First-principles data

δ-Al3Ni2, compare: elements by BEEF-vdW -> E_f (BEEF-vdW) -0.594 eV/atom, standard deviation σ_BEEF of the formation energy E_f 0.089 eV/atom; vs measured: formation enthalpy -0.586 eV/atom (δ, 298 K)
Ni5V2O8F4 in C2/m by HSE -> calculated energy band gap 3.9 eV
Fe2Rh3 in I4/mmm by r²SCAN -> maximum local magnetic moment 3.42 Bohr magnetons, volume magnetization μ_0M 1.69 T, magnitude of the spin polarization at the Fermi level 17 %, min(E_non-FM) − E_FM 34 meV per magnetic atom
PdBaSbF in P4/nmm by r²SCAN -> mass density 6.77 g/cc, decomposition energy (negative if stable) 37 meV per atom, E_coh 4.46 eV/atom, D(E_F) 0.39 per eV per atom
Cl2O2F2 in P1 by diffusion Monte Carlo on cohesion (with LDA's fixed nodes, against r²SCAN+rVV10) -> DMC correction to E_coh -0.33 eV/atom
MoYIBr5 in F222 by HSE -> calculated energy band gap 3.3 eV
FeMnTlS3 in C2221 by r²SCAN -> E_form -0.7 eV/atom
Pt2ErSi in Pnma by GGA-PBE -> G-modulus 57.3 GPa, modulus of elasticity 153 GPa
SnCdSeBr2 in Cmcm by G0W0 from r²SCAN -> calculated difference between the direct and fundamental G0W0 band gaps without excitonic effects 0.12 eV
InCuF6 in P312 by r²SCAN -> calculated band gap after filling with lithium 1.13 eV
OsO2 in Pbcn by GGA-PBEsol -> mass density 11.98 g/cc, D(E_F) 0.44 per eV per atom; vs measured: OsO2 (P42/mnm): density 11.37 g/cm³ (single crystal)
BaMnSi in P4/nmm by r²SCAN -> mass density 4.65 g/cc, decomposition energy (negative if stable) -30 meV per atom, E_coh 3.73 eV/atom, D(E_F) 0.13 per eV per atom